trigonal ordered W₀.₅Mo₀.₅SeTe [P3m1, trigonal], W_Te (q = 0) (next to 3 Mo), 24-atom cell, μi = μi(pure element) by r²SCAN (remark: doubtful: it includes the strain energy of another functional's geometry) => E_form 5.02 eV
rhombohedral ordered Ga₀.₅Al₀.₅P₀.₅Sb₀.₅ [R3m, rhombohedral] by GGA-PBE (remark: doubtful: it includes the strain energy of another functional's geometry) => enthalpy of formation -0.13 eV/atom
In2GaSe4 [P3m1], sheet, 1 layer by optB88-vdW (remark: doubtful) => electron work function 4.52 eV
trigonal In₄GaAlN₆ [P3m1, trigonal], Liᵢ (q = 0), 36-atom supercell by RPBE => calculated largest gap near EF 0.223 eV, calculated E_LUMO − E_HOMO 0.000 eV
germanium-I, Fᵢ (q = 0), 32-atom cell, μi = μi(pure element) by SevenNet-l3i5 (machine-learned potential) => E_form -2.23 eV
triclinic Cd₄Hg₂S₅Te [P1, triclinic], Sᵢ (q = 0), 24-atom cell, μi = μi(pure element) by GGA-PBE => E_form 1.21 eV
hcp La [P63/mmc], (0001) surface, 8.9 Å film by MACE-MPA-0 (machine-learned potential) => specific surface energy 0.59 J/m^2
trigonal GaAlBAs₃ [P3m1, trigonal], (112̄0) surface, film thickness 9.6 Å by SCAN (remark: doubtful: it includes the strain energy of another functional's geometry) => specific surface energy 0.59 J/m^2
monoclinic Hf₃C₂N [C2/m, monoclinic] by GGA-PBEsol => N(E) within ~0.4 eV of EF 0.191 states/eV per atom
cubic PtAg₃ [Pm3̄m, cubic] by MACE-MPA-0 (machine-learned potential) => mean atomic volume 17.2 Å³/atom
ZrTi4N5 [C2/m] by r²SCAN+D3(BJ) => N(E) within ~0.4 eV of EF 0.405 states/eV per atom
trigonal MoVS₂Se₂ [P3m1, trigonal], Sb_Se (next to 3 Mo), sublattice concentration 1/8 by PBE+D3(BJ) => N(E) within ~0.4 eV of EF 0.477 states/eV per atom, spin polarization around the Fermi energy -17.95 %, total magnetization of the cell 3.055 μB, largest single-site spin moment (m_max) 0.744 μB